Computed values

| Formula | Space group | Functional | Volume [Å³ per atom] |
|---|---|---|---|
| Be4SeO7 | F-43m, #216 | PET-OMat-S+D3(BJ) (machine-learned potential) | 8.6 |